Calculated properties

Q: What does MACE-MPA-0 (machine-learned potential) give for Ru2Al2Ge (space group No. 164)?
A: The G_VRH is 67.52 GPa, the VRH-averaged elastic modulus E is 176.5 GPa, the elastic constant C11 is 234.4 GPa, the elastic constant C12 is 114.8 GPa, the elastic constant C13 is 103.5 GPa and the elastic constant C33 is 259.4 GPa.